{"compound": "gaseous WCl5(OSiMe3)⁻", "system": "doublet, anion of: pentachloro(trimethylsiloxo)tungsten", "method": "ωB97X-D3(BJ)", "highest Hirshfeld spin population on one Cl atom": 0.06, "Hirshfeld spin population on the trimethylsiloxo ligand": -0.01}